Calculated properties

Calculations on AgSnGaF₆ [P3, no. 143] (+1.5% biaxial strain in the (0001) plane, other dimensions held) with DFT-HSE06 yield a calculated VBM–CBM gap of 5.04 eV.

With revPBE0, we obtain for Mg2Mn2S3Se [C2/m] a calculated VBM–CBM gap of 3.38 eV.

With DFT-PBEsol, we obtain for TiSn3S8 [R-3m] (+1% biaxial strain in the (11-20) plane) a calculated VBM–CBM gap of 0.44 eV.

With HSE06+D3, we obtain for C₄H₈N₂O₂Se [P-1, no. 2] (-1% biaxial strain in the (010) plane) a calculated VBM–CBM gap of 3.42 eV.